DFT results

Task: estimate the hybrid DFT (HSE06) result for Na on Zn's site next to S on O's site in wurtzite ZnO (P63mc) (remark: Na_Zn–S_O(+5) can rearrange into a lower defect; the host may rearrange around Na_Zn–S_O(+5); Na_Zn–S_O(+5) may not be converged; a level of Na_Zn may be missing; the host may rearrange around S_O(+2)).
Answer: E_b (positive = bound) for Fermi energy at the valence band edge 4.34 eV

Q: What does DFT (r2SCAN) give for the (001) surface of CaGa2S4 (Fddd) (ending in half a plane of Ca over S, Ga2S2, S, Ca and S)?
A: The average surface energy is 0.52 J/m2, the filled surface-state level above E_v is 0.37 eV and the average isotropic surface stress (positive = tensile) is -0.3 N/m.

Q: What does r²SCAN with HSE06 band edges give for an O-on-Br antisite defect in Sr2CuO2Br (R-3m) (remark: further charges may be stable)?
A: The E(0/-1) - E_VBM is 1.18 eV and the E_CBM - E(0/-1) is 3.00 eV.

Task: estimate the r²SCAN with HSE06 band edges result for Al on Si's site in MgSiP2 (Pna21) (remark: further charges may be stable).
Answer: E(+1/-1) - E_VBM 0.11 eV and E_CBM - E(+1/-1) 2.43 eV

Q: What does DFT (r2SCAN) give for a neutral Sb-site vacancy in half-Heusler NbCoSb (Sb-rich) (remark: ends as Nb on Sb's site beside a vacancy of Nb)?
A: The formation energy E_f is -1.4 eV.

Task: estimate the DFT (r2SCAN) result for Ca2RhZn3(10-11) surface (R-3m) (top layer Zn, then Ca and, on the other side, top layer Ca, then RhZn2).
Answer: average surface energy 0.87 J/m2 and average isotropic surface stress (positive = tensile) 2.0 N/m

Q: What does DFT (r2SCAN) give for paired Fe-on-Ge and Ge-on-Fe antisites in epsilon-Fe3Ge (charge: 0)?
A: The swap energy ΔE_swap for two nearby atoms is 1.61 eV.

Task: estimate the r²SCAN+rVV10 result for a neutral Sr-site vacancy in SrMo2O5(SeO3)2 (P-1) (Sr-rich).
Answer: unrelaxed defect formation energy 12.56 eV and net magnetic moment change Δμ 0.0 μ_B

Q: What does hybrid DFT (HSE06) give for N on O's site next to Y on Zr's site in ZrSiO4 (I41/amd)?
A: The E_b (positive = bound) for Fermi energy at mid-gap is -0.67 eV, the E_b (positive = bound) for Fermi level at the host's own trapped electron's level is -0.67 eV and the E_b (positive = bound) for neutral pair from neutral constituents is 1.52 eV.

Q: What does r²SCAN with HSE06 band edges give for a Cu atom occupying a Mg lattice site in Li2MgSi (P-43m) (site 3c at 0 0.5 0.5)?
A: The E(0/-1) - E_VBM is 0.01 eV and the E_CBM - E(0/-1) is 0.49 eV.

Q: What does DFT (r2SCAN) give for the Be–vacancy complex (Be(Ga)–V(Ga)) in GaN (remark: Be_Ga–v_Ga(0) can rearrange into a lower defect; Be_Ga–v_Ga can rearrange into a lower defect)?
A: The E(0/-1) - E_VBM is 0.43 eV.

Task: estimate the hybrid DFT (HSE06) result for a Cd-site vacancy in BeCdGe2P4 (I-4) (remark: further charges may be stable).
Answer: E(+2/+1) - E_VBM 0.24 eV, E_CBM - E(+2/+1) 1.48 eV, E(+1/0) - E_VBM 0.54 eV, E_CBM - E(+1/0) 1.18 eV, E(0/-2) - E_VBM 0.67 eV and E_CBM - E(0/-2) 1.05 eV